Simulation summary

We ran HSE06 on Rb₂Na₂HfS₄ [C222] and found that its volumetric mass density is 2.871 g/cm³, its mean NN distance is 2.726 Å, its a-axis length is 6.585 Å, its length of lattice vector b is 13.88 Å, its cell length c is 6.629 Å and its average Na-site bond length (4 nearest neighbors) is 2.765 Å.
When MgScRu [P-62m] is calculated with r2SCAN, the volumetric mass density is 5.302 g/cm³, the mean NN distance is 2.715 Å, the a-axis length is 7.403 Å, the cell length c is 3.372 Å and the average Ru-site bond length (9 nearest neighbors) is 2.772 Å.